First-principles data

r²SCAN+rVV10 gives orthorhombic Cs2NbTe3 (Cmcm, #63) a volume of 42.7 Å³/atom. DFT (r2SCAN) predicts that tetragonal Y2Rh4GaGe3 (P-4m2, #115) has a plasma frequency of 4.06 eV, a rms Fermi velocity of 4.08 ×10⁵ m/s, a resistivity times mean free path of 13.5 ×10⁻¹⁶ Ω m², a lowest plasma frequency of 2.84 eV, a highest plasma frequency of 4.54 eV and a resistivity times mean free path along best axis of 11.1 ×10⁻¹⁶ Ω m². r²SCAN+U predicts that monoclinic Sr2NiV11O22 (Pm, #6) has a mean Bader charge (Sr) of 1.66 e, a mean Bader charge (Ni) of 1.33 e, a mean Bader charge (V) of 2.06 e and a mean Bader charge (O) of -1.24 e. DFT (r2SCAN) predicts that YNiGa (P-62m) has a permittivity at 633 nm (ε1) of 3.1 and a permittivity at 633 nm (ε2) of 21. DFT (r2SCAN) gives orthorhombic Pd3Au2Bi (Cmmm, #65) a states at the Fermi level of 0.40 per eV per atom. hybrid DFT (HSE06) gives tetragonal SrPd2Bi2 (P4/nmm, #129) a computed band gap with spin-orbit coupling of 0.00 eV. In experiments on it, the band gap is 0 eV (CaBe2Ge2 type, a metal, no gap). DFT (r2SCAN) predicts that orthorhombic Y2AlSn2 (Immm, #71) has a states at the Fermi level of 0.49 per eV per atom. r²SCAN+U+rVV10 gives CrSbI6 (C2) a nearest neighbours (Cr–I) of 2.75 Å and a nearest neighbours (Sb–I) of 3.00 Å.